DFT results

At the r²SCAN+rVV10 level, tetragonal Cs<sub>2</sub>NaHoI<sub>6</sub> (I4/m, tetragonal) (remark: 4f levels left out) shows an energy above the convex hull of 3 meV atom⁻¹, a volumetric mass density of 4.62 g cm⁻³ and a ΔH<sub>f</sub> (incl. SOC) of -1.668 eV atom⁻¹. At the r²SCAN level, tetragonal Nb<sub>4</sub>MoIr<sub>5</sub> (P4/mmm, tetragonal) shows an imaginary part of the interband dielectric function at 0.5 eV of 38, an imaginary part of the interband dielectric function at 0.75 eV of 26, an imaginary part of the interband dielectric function at 1 eV of 18, an imaginary part of the interband dielectric function at 1.25 eV of 13, an imaginary part of the interband dielectric function at 1.5 eV of 16 and an imaginary part of the interband dielectric function at 2 eV of 27. According to r²SCAN+rVV10, CsRbPdSe2 (Imm2) has a mean atoms-in-molecules (AIM) charge on Cs of 0.74 e, a mean atoms-in-molecules (AIM) charge on Rb of 0.79 e, a mean atoms-in-molecules (AIM) charge on Pd of 0.05 e and a mean atoms-in-molecules (AIM) charge on Se of -0.79 e. At the r²SCAN+rVV10 level, monoclinic ZnGeF<sub>4</sub> (C2/c, monoclinic) shows a zinc 3d occupation number per atom of 9.9, a band center ε_3d − E<sub>VBM</sub> of occupied Zn states of -5.16 eV, a germanium 4s occupation number per atom of 1.7, a band center ε_4s − E<sub>VBM</sub> of occupied Ge states of -4.55 eV, a germanium 4p occupation number per atom of 0.9 and a band center ε_4p − E<sub>VBM</sub> of occupied Ge states of -4.50 eV. At the r²SCAN level, orthorhombic Ti<sub>5</sub>Ga<sub>2</sub>Si<sub>2</sub> (Cmce, orthorhombic) (remark: elastically unstable) shows an elastic stiffness constant C<sub>11</sub> of 235 GPa, an elastic stiffness constant C<sub>12</sub> of 69.4 GPa, an elastic stiffness constant C<sub>13</sub> of 73.9 GPa, an elastic stiffness constant C<sub>22</sub> of 245 GPa, an elastic stiffness constant C<sub>23</sub> of 73.4 GPa and an elastic stiffness constant C<sub>33</sub> of 256 GPa. At the r²SCAN+rVV10 level, monoclinic CsInUTe<sub>3</sub> (P2<sub>1</sub>/m, monoclinic) shows a heat of formation of -0.97 eV atom⁻¹. At the r²SCAN level, the 121Sb Mössbauer spectrum of monoclinic Y<sub>4</sub>RhSb (P2<sub>1</sub>/m, monoclinic) shows a δ<sub>IS</sub> (Sb, rel. to InSb) of 1.32 mm/s, an electric quadrupole interaction parameter eQV_zz for antimony of 3.65 mm/s, an EFG tensor eigenvalue V<sub>zz</sub> for Sb of -8.33 ×10²¹ V/m² and a η of the EFG at Sb of 0.09. At the r²SCAN level, ScNbIr₂Bi₂ (Pmn2₁) shows a VB1–VB2 splitting of 0.27 eV. At the r²SCAN + spin-orbit coupling level, Rb₂CuHCl₆ (I4/mmm) shows a valence-band spin-splitting energy of 0.00 meV, a valence-band spin-splitting strength α<sub>v</sub> of 0.00 eV Å, a spin-orbit-induced spin splitting in the conduction band of 0.00 meV and a spin-splitting strength α in the conduction band of 0.00 eV Å. According to r²SCAN, tetragonal lanthanum orthotantalate (I4<sub>1</sub>/a, tetragonal) has an average electron effective mass of 3.40 mₑ. According to r²SCAN+U, Ruddlesden-Popper Sr<sub>3</sub>Mn<sub>2</sub>O<sub>7</sub> has a mean atoms-in-molecules (AIM) charge on Sr of 1.60 e, a mean atoms-in-molecules (AIM) charge on Mn of 2.01 e and a mean atoms-in-molecules (AIM) charge on O of -1.26 e. At the r²SCAN level, cubic Ba<sub>4</sub>ZnNb<sub>3</sub>O<sub>12</sub> (Im-3m, cubic) shows a plasma frequency of 1.60 eV, a square root of the mean-square Fermi velocity of 2.36 ×10⁵ m/s, a ρλ of 46.7 ×10⁻¹⁶ Ω m² and a current spin polarization of 95 %.